Calculated properties

compound, space group, case, method, remark, result
the transition state of the gas-phase ligand exchange Pt(CH3)2F4 + Al(CH3)3 → Pt(CH3)3F3 + Al(CH3)2F, -, singlet path, ωB97X-D3(BJ), -, forming Al–F bond length 1.82 angstrom; MBO(Al···F) for the bond being formed 0.57
"beryllium- and titanium-codoped wurtzite GaN, with 12.5% and 12.5% of cation sites occupied, respectively", -, "σ = 0, Ga₃₆Be₆Ti₆N₄₈ SQS (one configuration), homogeneous P reversal, wurtzite → h-BN-like → inverted wurtzite", DFT-r2SCAN, the same calculation in r2SCAN+rVV10 missed its lab check; real films switch at far lower fields, "intrinsic coercive field for forward switching, from the steepest slope of the energy path 27.0 MV/cm; E_c,int from the path's maximum slope, backward direction 27.1 MV/cm"
AlP, "F-43m, cubic", fully relaxed (111)[-1-12] shear deformation, DFT-r2SCAN, this method missed its lab check; in r2SCAN an instability sets in before the peak, theoretical strength in shear τ_th (first local maximum of the Cauchy stress) 15.5 GPa; theoretical shear strength normalised by the shear modulus 0.370
MgO, -, "substitutional Na impurity at the Mg site adjacent to a substitutional B impurity at the Mg site (NaMg–BMg), charge +1, spin 1/2, about C1 symmetry, nucleus: O with 6 Mg at 2.10 to 2.17 Å, 2.68 Å from the atom with the most spin", DFT-HSE06, -, principal component of A(¹⁷O) with the smallest absolute value 4.22 MHz; ¹⁷O A-tensor eigenvalue of intermediate magnitude 4.28 MHz; principal component of A(¹⁷O) with the largest absolute value -62.7 MHz; A_iso^core(¹⁷O) 18.8 MHz
(110) surface of NiAl with 1.1 terrace Br per nm², -, "etch step *Ni + *Br → NiBr(g) (the Ni is an adatom, and takes Br from the terrace), A = 0.92 nm² per surface cell", r2SCAN+rVV10, not checked against measurements; the open-shell product is less sure, desorption energy of the gaseous reaction product 3.54 eV
one Sr atom on suspended single-layer 1H-MoTe₂ with one O substituting for Te on the upper side, -, "binding site reached from above, in-plane periodic sheet, 63 atoms per cell excluding the adatom", HSE06+rVV10 on r2SCAN+rVV10 geometries, -, energy of the highest occupied state referenced to the atom-side vacuum level -4.11 eV; lowest unoccupied eigenvalue aligned to the electrostatic vacuum potential on the atom's side -3.18 eV
amorphous In-Ga-O with In:Ga = 3:1, -, "O atom (bonded to 2 In and 1 Ga; 3.16 Å from the defect) at interstitial H (charge -1; as H on metal; nearest metals Ga at 1.6 Å, In at 2.4 Å, In at 3.1 Å, In at 3.3 Å and Ga at 3.6 Å)", HSE06 on r2SCAN geometries, such values missed their lab check; a learned potential made the glass; usually not the lowest form at this charge; includes a lasting rearrangement of the glass, ¹⁷O quadrupolar coupling constant C_Q 6.19 MHz
a-SiO₂ surface with an areal OH density of 4.1 × 10¹⁴ cm⁻², -, "reaction (O)2Si(SiCl3)Cl* + H2O → (O)2Si(SiCl3)(OH)* + HCl (co-reactant's ligand exchange; following O-H* + Si2Cl6 → O-Si(SiCl3)Cl2* + HCl and then O-H* + O-Si(SiCl3)Cl2* → (O)2Si(SiCl3)Cl* + HCl; the grafted Si is bonded to two O of the surface; SiCl3 = trichlorosilyl), lateral cell size 1.45 nm²", r2SCAN+rVV10, one patch of a glass that a learned potential made, "shift in the cell's dipole toward the vacuum after the step and purge of any gaseous product, referenced to the pre-step surface -0.12 e Å"
aqueous cleavage of the Si-B bond of SiF3-BH3⁻ (a cluster model of boron-doped silicon) by water, -, "associative pathway in pure water, 3 extra explicit H2O", ωB97M-V/SMD//B3LYP-D4, this method missed its lab check, "electronic energy of the reactant complex relative to the isolated reactants -19.8 kJ mol⁻¹; electronic energy of the first saddle point (Si–O bond making with 2 H transfers) relative to the separated-reactant asymptote 71.5 kJ mol⁻¹; E_el(INT1, adduct) − E_el(separated reactants) 43.7 kJ mol⁻¹; electronic energy of TS2 (H transfer) relative to the separated reactants 90.4 kJ mol⁻¹; electronic energy of the adduct intermediate IM2 with respect to the separated reactants -51.6 kJ mol⁻¹; TS3 electronic energy (Si-B bond breaks, vs. free reactants) -26.3 kJ mol⁻¹"
O-atom transfer IrCl₃(g) + N₂O(g) → IrOCl₃(g) + N₂(g), -, -, transition-state theory with Eckart tunneling on ωB97M-V//ωB97X-D3(BJ), "this method missed its lab check on rates; needs a change of spin, so may be far slower; strong spin-orbit coupling is left out; a far lower saddle may exist", log10 of the per-collision reaction probability at 100 °C for the triplet pathway in the high-pressure limit -11.0; log10 of the per-collision reaction probability at 200 °C for the triplet pathway in the high-pressure limit -9.5; log10 of the per-collision reaction probability at 300 °C for the triplet pathway in the high-pressure limit -8.5; log10 of the per-collision reaction probability at 400 °C for the triplet pathway in the high-pressure limit -7.7
gaseous SbMe2(tBu), -, name: (tert-butyl)dimethylantimony, binary-encounter-Bethe (BEB) theory on Hartree-Fock orbitals with an ωB97M-V threshold, not checked against measurements, position of the maximum in the electron ionisation cross-section 69 eV
polar o-Hf₀.₅Zr₀.₅O₂ with 12.5% of the cations replaced by Ga and 3.12% of the O sites left vacant as compensation, -, "in-plane cell vectors of the polar phase's (111) plane scaled by +2% biaxial strain, own orientation of lowest energy, one special quasi-random Hf₁₄Zr₁₄Ga₄O₆₂ cell", HSE06 on r2SCAN+rVV10 geometries, not checked against measurements; the best-oriented polar phase is strongly distorted, calculated E_g (counting any defect levels) 5.26 eV
bare (-111) surface of monoclinic HfO₂, -, "O atom (bonded to C, and to Hf of the surface; O-C 1.17 Å, O-surface Hf 2.45 Å; one of 2 alike) of intact adsorbed dicobalt hexacarbonyl tert-butylacetylene, adsorption density 0.76 nm⁻²", r2SCAN ΔSCF on r2SCAN+rVV10 geometries, "its lab check passed, but had no case like this; at best metastable, as a reacted form is lower; less sure, as electrons probably drifted into a level that the hole pulls down", "O 1s BE (vs. E_vac of the adsorbate-free surface, one-point calibration to experiment) 538.51 eV; O 1s CLS relative to the substrate component 3.02 eV; final-state (screening) contribution to the O 1s binding energy shift from the substrate line 0.55 eV"
amorphous In-Ga-O with In:Ga = 1:2, -, "In atom (with a share of the trapped electrons; neighbours O at 2.11, 2.13, 2.16 and 2.30 Å; nearest metal In at 2.77 Å; 2.87 Å from the defect) at interstitial H (charge -1; as a hydroxyl; nearest metals Ga at 2.4 Å, Ga at 2.4 Å, Ga at 2.5 Å, Ga at 2.7 Å and In at 2.9 Å)", HSE06 on r2SCAN geometries, "such values missed their lab check, which had only other elements; a learned potential made the glass; metals trap two of the electrons, and in HSE06 such forms are almost never as stable as charge +1; includes a lasting rearrangement of the glass; the sign means little, as η is near 1", ¹¹⁵In NQCC (C_Q) -210 MHz; asymmetry parameter of the nuclear quadrupole interaction 0.89
CuAu-type InGaAs₂, -, "substitutional Sn impurity at the In site adjacent to a substitutional C impurity at the As site (SnIn–CAs), In and Ga in alternate (001) planes (the real alloy is mostly random), charge 0, Cs symmetry, local vibrational mode: the highest of 3", DFT-r2SCAN, -, kinetic energy distribution (KED) fraction for the C atom in the defect 0.95; kinetic energy fraction of the mode localized on a Sn neighbor at 2.23 Å from the defect C 0.02; inclination to the c axis of the motion of the carbon atom in the defect 35 deg
α-Al2O3, R-3c, "Ga on Al's site next to La on Al's site, charge -1, spin 1/2, about C1 symmetry, nucleus: O with 3 Al at 1.82 to 1.94 Å, 1 Ga at 2.13 Å and 1 La at 2.80 Å, 2.13 Å from the atom with the most spin", r2SCAN on HSE06 geometries, this charge is never the stable one; in a test radical the isotropic part was over 25% off the all-electron value, isotropic ¹⁷O hyperfine constant A_iso -180 MHz; anisotropic part b of the ¹⁷O hyperfine interaction (A∥ = a_iso + 2b) -17.3 MHz
amorphous In-Zn oxide (In:Zn = 1:2), -, "O atom (bonded to 2 In and 2 Zn; 3.71 Å from the defect) at an O vacancy (charge +2; the missing O was bonded to 2 In and 2 Zn; nearest metals Zn at 1.7 Å, In at 2.2 Å, In at 2.3 Å, Zn at 2.9 Å and Zn at 3.2 Å)", DFT-r2SCAN, "not checked against measurements; a learned potential made the glass; without the cell's charged background, about 0.2 eV higher per unit of positive charge; with the core hole its sign may differ", "initial-state O 1s binding energy relative to the average for oxygen in the defect-free film 0.53 eV; initial-state contribution to the O 1s binding energy shift, referenced to the same atom with no defect present -0.06 eV"
Ir, "Fm-3m, cubic", "step edge parallel to [001] between (110) terraces, 6-fold coordinated Ir atom (neighbors within 3.25 Å) on the stepped (650) surface with 14.9 Å wide terraces and unreconstructed single-layer steps", DFT-PBEsol, -, outward relaxation perpendicular to the vicinal surface relative to the bulk-terminated position -0.17 angstrom; mean bond strain with respect to the bulk crystal -3.2 %; centroid of the occupied d-projected DOS with respect to E_F -2.73 eV
HfN, "Fm-3m, cubic", "Ir diffusion via vacancies, on the N sublattice, in a pair with one N vacancy", DFT-r2SCAN, -, "net atomic charge of Ir from Bader analysis, lowest-energy state -2.23 e; m_Ir, lowest-energy state 0 μ_B; relaxation volume in the lowest-energy state 17.7 Å^3; d_min(Ir-Hf) in the lowest-energy configuration 2.43 angstrom"
bilayer of WSiGeN4 (N-Si-N-W-N-Ge-N from the bottom) on WSiGeN4 (N-Ge-N-W-N-Si-N from the bottom) midway between AbBcBbA BaAcAaB and AbBcBbA CbBaBbC stacking, -, "bottom-up stacking notation, uppercase anions", optB86b-vdW, not checked against measurements, energy relative to AbBcBbA BaAcAaB stacking 40.15 meV per unit cell; perpendicular distance between facing atomic planes of neighbouring layers 3.086 angstrom
"thermal ALD of CuAl on Al/Cu-terminated η2-CuAl(001) (axes b < c < a) from [Cu(iPr-amd)]2, then Al(C2H5)3", -, "doses: 10 Pa for 2 s then 100 Pa for 10 s, with 5 s purges, iPr-amd: N,N'-diisopropylacetamidinate", a mean-field microkinetic model on rev-vdW-DF2 (worse than guessing on published processes), "this model missed its lab check; growth from the precursor alone may be false; the precursor already loosens a ligand as it lands; the model has no sink for the precursor's carbon, so any that stays limits growth; the cycles deposit an excess of the co-reactant's metal, off the film's composition, with solid C favoured; the co-reactant alone keeps depositing its own metal; not yet steady", net Al growth per cycle at 400 °C 340 atoms/nm²; net Cu growth per cycle at 400 °C 1.2 atoms/nm²
amorphous In-Zn-O with In:Zn = 2:1, -, "O atom (bonded to 2 In and 1 Zn; 3.43 Å from the defect) at an O vacancy holding one H (charge -1; as H on metal; the missing O was bonded to 3 In and 1 Zn; nearest metals In at 1.8 Å, In at 2.3 Å, Zn at 2.7 Å, In at 3.7 Å and In at 3.8 Å)", LAK on r2SCAN geometries, "such values missed their lab check; a learned potential made the glass; it may ionize in a larger cell; metals trap two of the electrons, and in HSE06 such forms are almost never as stable as charge +1", ¹⁷O quadrupolar coupling constant C_Q 4.56 MHz
GaN, -, "substitutional P impurity at the N site adjacent to a substitutional Ca impurity at the Ga site (PN–CaGa), spin state with total moment 0 μB for defect charge +3 and 1 μB for defect charge +2, metastable form of the defect at charge +2", DFT-HSE06, "it has rearranged away from the named sites; one charge is never the lowest (negative U); the same atoms are lower as another defect; a lower electronic state was found; the carrier changes its orbital on the way; one vibration describes it poorly; such barriers missed their lab check, and real ones can be far lower", "electron capture barrier from Marcus theory (initial charge state +3) 0.05 eV; classical hole capture barrier at charge +2 from the configuration coordinate diagram 0.74 eV; non-radiative hole-capture barrier by Marcus theory, starting from charge state +2 0.16 eV"
SiH₃CH₃ adsorbed on Si-terminated IrSi(011) (axes b < a < c) precovered with 7.6 Si per nm², -, lateral cell area: 1.57 nm², rev-vdW-DF2, -, adsorbate C–H bond length 1.10 angstrom; adsorbate C–Si bond length 1.88 angstrom; max. Si-H bond length (adsorbate) 1.51 angstrom
H interstitial in an amorphous In-La mixed oxide (In:La = 5:1 by moles of metal), -, "Fermi energy at E_C, chemical potential set by ½H₂", HISS, a learned potential made the glass; not checked against measurements, site-to-site variation (standard deviation) of ΔH_f for the defect with charge +1 0.36 eV; standard deviation of the formation energy over sites in charge state -1 (only hydride configurations counted for charge -1) 0.37 eV
prereaction complex for the ligand exchange SiH₂I₂(g) + Al(C₂H₅)₃(g) → SiH₂ICH₂CH₃(g) + Al(C₂H₅)₂I(g), -, singlet spin state, ωB97X-D3(BJ), -, entropy change from the isolated reactants at 298 K and 1 bar -180.5 J/(mol K); Hirshfeld charge of the first reactant fragment 0.27 e
Ag at the Σ3 (110) twist grain boundary in bcc Mo, -, "substituting for Mo, 2.37 solute atoms per nm²", LAK + Landauer transport, the same calculation in r2SCAN missed its lab check on pure metals' clean boundaries; may not be converged, segregation-induced change in GB specific resistance 0.159 fΩ m²; areal resistance 0.951 fΩ m²; average probability of electron reflection 51.4 %; Landauer conductance per unit area 0.5404 ×10¹⁵ S/m²
hydroxylated anatase TiO₂(001) surface with a terminal OH density of 4.7 nm⁻², -, "reaction O-Ti(OtBu)3* + H2O → O-Ti(OH)(OtBu)2* + tBuOH (co-reactant's ligand exchange; following O-H* + Ti(OtBu)4 → O-Ti(OtBu)3* + tBuOH; the grafted Ti is bonded to one O and one OH of the surface), lateral cell area of 1.28 nm²", ωB97M-V//r2SCAN+rVV10, not checked against measurements, "energy of adsorption before reaction, with negative values for bound states -0.60 eV; ΔE_rxn from the separated reactants to the separated products 0.47 eV; energy of the separated products relative to the separated reactants, at the best site found 0.05 eV; E(adsorbed products) − E(separated reactants), before desorption -0.21 eV; energy cost of desorbing the gaseous product from the surface 0.69 eV"
O vacancy near an interface of the Hf₀.₅Zr₀.₅O₂/SiO₂/Si(001) stack, -, "0.2 Å into the Si from interface 4, the lower (001) face of Si against SiO2, at a site bonded to 2 Si", HISS, one site in one model; shallow levels aren't counted, q for all E_F within the Si band gap 0.00 e
Ru₂Al₃, "I4/mmm, tetragonal", "Bi diffusion via vacancies, Bi substituting for Ru together with an Ru vacancy as the initial state, whose lowest-energy solute-vacancy complex places Bi on an Al site", PBEsol on r2SCAN geometries, the same calculation in r2SCAN missed its lab check; an upper bound, E_a for diffusion at constant c_v 2.85 eV
Si, -, "N interstitial defect adjacent to Te on a lattice site (Nᵢ–Te(Si)), charge-state-specific ground-state geometry", DD-r2SCAN, -, "minimum principal component of the elastic dipole tensor, charge state +1, Fermi level at the valence band maximum (positive for expansion) 8.5 eV; intermediate principal component of the defect elastic dipole in charge state +1, Fermi energy at the valence-band maximum, positive for a defect that expands the host 8.8 eV; highest principal component of the elastic dipole tensor, P_max (charge state +1, Fermi level at the valence band maximum, positive for expansion of the host) 23.4 eV"
an antiparallel bilayer of H-WTe2 on PtS2 in AbC BaB stacking, -, "sites lettered from the bottom, anions in capitals, strained to a common lattice", r2SCAN+rVV10, not checked against measurements, "energy relative to AbC AcA stacking 18.60 meV per unit cell; perpendicular distance between facing atomic planes of neighbouring layers 3.285 angstrom; out-of-plane potential difference (top minus bottom, in vacuum) 237.0 mV; interlayer shear mode frequency in the rigid-layer approximation 14.1 1/cm; interlayer breathing mode frequency in the rigid-layer approximation 25.1 1/cm; interlayer electron transfer (bottom to top) -7.17 ×10¹² cm⁻²"